First-principles data

Task: estimate the DFT (LDA) result for the (100) surface plane of BaInSb in Pnma, orthorhombic (8.2-Å-thick slab).
Answer: E_vac − E_F 3.62 eV

Task: estimate the PBEsol+D3(BJ) result for the (101) surface plane of LuPb2 in I4/mmm, tetragonal (10.9-Å-thick slab).
Answer: E_vac − E_F 3.79 eV

Q: What does DFT-PBEsol give for the (11-20) surface plane of CsInVCl6 in P312, trigonal (9.8-Å-thick slab) (remark: not the ground state; doubtful: the cells may differ in a second way, such as a distortion that only some of them made, so their differences needn't come from the stated change)?
A: The E_vac − E_F is 4.54 eV.

Q: What does r2SCAN+SOC give for the (100) surface plane of Pt4Cu3 in I4/mmm, tetragonal (4.1-Å-thick slab)?
A: The E_vac − E_F is 4.95 eV.

Q: What does DFT (r2SCAN) give for the (100) surface plane of MoRuAl4 in Cmmm, orthorhombic (6.8-Å-thick slab)?
A: The E_vac − E_F is 4.39 eV.

Q: What does rMS-RPBEl give for the (10-11) surface plane of EuGe2-type BaSi2 (11.6-Å-thick slab)?
A: The E_vac − E_F is 2.78 eV.

Task: estimate the DFT-PBEsol result for the (100) surface plane of AgAl in P4/mmm, tetragonal (4.3-Å-thick slab).
Answer: E_vac − E_F 4.28 eV

Task: estimate the DFT-PBEsol result for a (100)-oriented film of LaZnGa3 (~9 Å thick, outermost Ga replaced by Al).
Answer: E_vac − E_F 4.08 eV

Q: What does DFT-PBEsol give for the (11-20) surface plane of TaAl in P6_3/mmc, hexagonal (8.7-Å-thick slab)?
A: The E_vac − E_F is 3.82 eV.

Task: estimate the DFT-PBEsol result for the (100) surface of Ti2RuB2 in P4/mbm (8.7 Å film).
Answer: E_vac − E_F 3.90 eV

Task: estimate the optPBE-vdW result for the (11-20) surface plane of BaPd2Ga in R-3m, rhombohedral (8.8-Å-thick slab).
Answer: E_vac − E_F 3.35 eV

Q: What does mBEEF give for the (110) surface of Sc5GaTe4 in I4/m (12.9 Å film)?
A: The E_vac − E_F is 3.45 eV.